crystal  symmetry  case  theory  remark  result  experimental value
defect chalcopyrite In₂CdSe₄  I-4, #82  +3.6% biaxial strain in the (100) plane, other dimensions held  DFT (PBE)  -  energy relative to the unstrained cell 10.88 meV/atom; mean in-plane stress, positive in tension 1.718 GPa  -
Ag2Cr9O19  C2/m  -  PBE+U  -  volume 11.6 Å³/atom  -
MoWN₃F₃  Cm, #8  -  PET-OMat-S (machine-learned potential)  -  volume 16.1 Å³/atom  -
TiCsBr₃  P6₃/mmc, #194  +3% biaxial strain in the (0001) plane, other dimensions held  PET-OMat-S (machine-learned potential)  -  energy relative to the unstrained cell 4.547 meV/atom; mean in-plane stress, positive in tension 0.650 GPa  -
BiIn  R-3m, #166  -  DFT (r2SCAN)  -  computed band gap 0.00 eV  -
NaCl-type CdTe  -  -  DFT (r2SCAN)  -  bulk modulus 54 GPa  bulk modulus 68.7 GPa (6-coordinate, high-pressure phase)
CsCl-type AlRu  -  +2% biaxial strain in the (001) plane, other dimensions held  DFT (PBEsol)  without LO-TO splitting  highest zone-center phonon frequency 299 cm-1  -
CrNb₃N₄  Imm2, #44  -1.5% biaxial strain in the (010) plane  RPBE  -  density of states at the Fermi level 0.357 states/eV per atom  -
SnBr4  P-43m  -  rev-vdW-DF2  -  shear modulus (Hill average) 4.01 GPa; Young's modulus (Hill average) 9.87 GPa; elastic constant C11 10.14 GPa; elastic constant C12 4.08 GPa; elastic constant C44 4.84 GPa  -
NbScBa₂O₆  Amm2, #38  -  DFT (r2SCAN)  -  density 5.935 g/cm³; mean distance to the nearest neighbour 2.138 Å; lattice constant a 8.255 Å; lattice constant b 5.861 Å; lattice constant c 5.882 Å; mean distance from the Sc site to its 6 nearest neighbours 2.118 Å  -
PbZnY  Imma, #74  -  PET-OMat-S (machine-learned potential)  without LO-TO splitting  highest zone-center phonon frequency 185 cm-1  -
8H-ZnS  P6₃mc, #186  -  DFT (PBE)  -  computed smallest direct gap 2.161 eV  band gap 3.83 eV (8H)